compound, system, functional, remark, "energy relative to the bulk cubic (fluorite, Fm-3m) phase and free H2O at 0 K [meV per cation]"
freestanding (100)-oriented cubic fluorite CeO2 (Fm-3m) film 6 cation layers thick, with 1 H2O taken up on each face per 29 Å² cell, LDA on r²SCAN+rVV10 geometries, not checked against measurements, 235.7